First-principles data

| Crystal | Space group | System | Functional | Lowest ω_opt(Γ) (< 0 if imaginary) [cm^-1] |
|---|---|---|---|---|
| beta-Ge3N4 | P63/m | - | DFT-PBEsol | 105.4 |
| TiMoAl4 | Amm2 | - | MACE-MPA-0 (machine-learned potential) | 148.5 |
| ordered Hf0.8Zr0.2N | R-3m | - | PET-MAD-S 1.6 (machine-learned potential) | 79.12 |
| Au7InO4 | C2/m | - | DFT (r2SCAN) | 11.20 |
| CsCl-type ruthenium aluminide | - | +0.75% equibiaxial strain in (111) | PET-MAD-S 1.6 (machine-learned potential) | 308.0 |
| WTi | Cmmm | - | PET-OMat-S (machine-learned potential) | 142.9 |
| CdBrI | - | sheet, +0.8% biaxial strain in its plane | PET-OMat-S (machine-learned potential) | 55.31 |
| ordered Ga0.5Al0.5P | R3m | sheared by +1.2% between the [0001] and [1-100] axes | DFT-PBEsol | 77.61 |